DFT results

PBEsol gives HfFeCu4 [F-43m] a formation energy of 0.00 eV per atom.